ScIrZn₂ (space group I4/mmm, No. 139)
functional: r2SCAN
D(E_F) with spin-orbit interaction: 0.31 per eV per atom
binding energy per atom relative to free atoms (SOC included): 3.92 eV/atom